Ba2LaBiO6 in C2/m by r2SCAN → εs 23.7
eulytite (bismuth orthosilicate), XPS Si 2p3/2 signal by HSE06 → core-level binding energy referenced to the VBM 98.67 eV
Ga₄Ti₂Zr in I4/mmm by r2SCAN → Drude plasma frequency 3.9 eV, Fermi velocity vF (rms) 0.40 ×10⁶ m/s, sum of the spin-up and spin-down DOS at the Fermi energy 0.60 per eV per atom, Eliashberg coupling constant λ 0.44, transport electron-phonon coupling constant 0.48, phonon energy ħω where cumulative λtr(ω) reaches λtr/2 13 meV
HoK₃O₈P₂ in P2₁/m, temperature: 300 K by r2SCAN → κL along a 1.0 W/(m·K), b-axis lattice thermal conductivity 1.7 W/(m·K), LTC along the c-axis 1.5 W/(m·K)